Within r²SCAN ΔSCF, a Ga atom (with a share of the trapped electrons; neighbours O at 1.83, 1.87 and 1.93 Å; nearest metal Zn at 2.74 Å; 1.57 Å from the defect) at an O vacancy (charge 0; the missing O was bonded to 1 In, 1 Ga and 2 Zn; nearest metals Ga at 1.6 Å, In at 1.7 Å, Zn at 2.4 Å, Zn at 2.5 Å and Zn at 3.5 Å) in a-In–Ga–Zn–O with cation ratio In:Ga:Zn = 4:1:1 (remark: not checked against measurements; a learned potential made the glass) is found to have a ΔBE(Ga 2p) relative to the Ga mean in the defect-free film of -0.34 eV.

Within LAK on r²SCAN geometries, an In atom (with a share of the trapped electrons; neighbours O at 2.15, 2.22, 2.23 and 2.23 Å; nearest metal Ga at 2.71 Å; 5.23 Å from the defect) at an O vacancy holding one H (charge -1; as H on metal; the missing O was bonded to 2 Ga and 1 Zn; nearest metals Zn at 1.7 Å, Ga at 1.7 Å, Ga at 2.9 Å, Ga at 3.5 Å and In at 3.8 Å) in low-density non-crystalline InGaZnO₄ (mass density 4.75 g/cm³) (remark: such values missed their lab check, which had only other elements; a learned potential made the glass; metals trap two of the electrons, and in HSE06 such forms are almost never as stable as charge +1; the sign means little, as η is near 1) is found to have a ¹¹⁵In quadrupole coupling C_Q (eQV_zz/h) of 110 MHz and a η (EFG) of 0.95.

Within DD-PBE0, a-In-Ga-O (In:Ga = 3:1) containing an H_i defect (remark: a learned potential made the glass; not checked against measurements; some of its traps are shallow in r2SCAN, and may ionise in a larger cell) is found to have a transition energy E(+1/-1), standard deviation over sites of 0.22 eV, a SD of the (+1/-1) CTL over sites, with any downhill hop taken in both charge states of 0.19 eV and a standard deviation of ε(+1/-1) across sites (hydride only for q = -1) of 0.20 eV.

The reaction O-[C3H9Si]* + Hf(NEtMe)4 → O-Hf(NEtMe)3* + [C3H9Si]NEtMe (Hf(NEtMe)4 = tetrakis(ethylmethylamido)hafnium) at a full inhibitor layer of (dimethylamino)trimethylsilane (bound by SiMe3(NMe2) + H* → SiC3H9* + C2H7N; 2.5 per nm²) on amorphous HfO2 with 6.7 OH per nm² (1.19 nm² cell) was studied in optB88-vdW//r²SCAN+rVV10 (remark: not checked against measurements; one patch of a glass that a learned potential made), where its transition-state energy referenced to the reactants at infinite separation equals 1.90 eV, its transition-state energy relative to the adsorbed state equals 3.21 eV, its reaction energy with the products still adsorbed, referenced to the separated reactants equals -0.14 eV and its reaction energy between isolated reactants and isolated products equals -0.65 eV.

single In atom on suspended single-layer 1H-MoTe₂ with one V_Te in the top face (adsorbed from below) was studied in r²SCAN+rVV10, where its net atomic charge of In from Bader analysis equals 0.56 e, its μ_In (Hirshfeld) equals 0.01 μ_B, its total magnetic moment equals 1 μ_B and its closest In–Te distance equals 3.12 Å.

The reaction O-H* + GeH4 → O-GeH3* + H2 on amorphous Si2N2O with 1.7 NH2, 3.4 OH and 3.4 NH per nm² (1.18 nm² cell) was studied in r²SCAN+rVV10 (remark: one patch of a glass that a learned potential made; the slab has a lower form), where its Bader charge on the reacting O atom in the transition state equals -1.60 e and its Bader charge on the reacting Ge atom in the transition state equals 1.56 e.

Within r2SCAN meta-GGA, wurtzite-type AlN with calcium substituted on 25% and silicon on 25% of the cation sites (fully relaxed, single Al₂₄Ca₁₂Si₁₂N₄₈ SQS, single domain) (remark: not checked against measurements) is found to have an e31 of -0.55 C/m², an e15 of -0.21 C/m² and an effective piezoelectric stress coefficient e31,f of a clamped film of -0.84 C/m².

Within HSE06 on r²SCAN geometries, an O atom (bonded to 4 In; 3.89 Å from the defect) at an O vacancy holding two H (charge +2; as one H on metal and a hydroxyl; the missing O was bonded to 3 In and 1 Ga; nearest metals Ga at 1.8 Å, In at 2.3 Å, In at 2.3 Å, In at 2.3 Å and In at 3.5 Å) in a-In–Ga–Zn–O with cation ratio In:Ga:Zn = 5:1:3 (remark: such values missed their lab check; a learned potential made the glass) is found to have a ¹⁷O NMR quadrupolar coupling parameter C_Q of 2.92 MHz.